DFT results

[ωB97M-V without VV10//ωB97X-D3(BJ)] gaseous MoBr2(CO)2, name: dibromodicarbonylmolybdenum: dipole moment = 0.42 D
[PBE0-D3(BJ)] gaseous ScCp2F: dipole moment = 2.08 D, E_HOMO = -6.55 eV, computed energy difference between the LUMO and the HOMO = 5.02 eV, ZPE = 447.5 kJ mol⁻¹, absolute entropy at 298 K (standard state) = 437 J/(mol K), harmonic frequency of the strongest IR band = 807 1/cm
[scalar-relativistic r2SCAN] an isolated pair of neutral Ni and Au atoms, lowest electronic state found, positive if the Au end is positive: dipole moment μ at an interatomic distance of 0.35 Å = -2.14 D, dipole moment μ at an interatomic distance of 0.4 Å = -1.30 D, dipole moment μ at an interatomic distance of 0.45 Å = 0.08 D, dipole moment μ at an interatomic distance of 0.5 Å = 1.28 D, dipole moment μ at an interatomic distance of 0.6 Å = 1.38 D, dipole moment μ at an interatomic distance of 0.7 Å = 2.07 D
[ωB97M-V without VV10//ωB97X-D3(BJ)] gaseous Rh(O2CH)2, name: bis(formato)rhodium: dipole moment = 0.01 D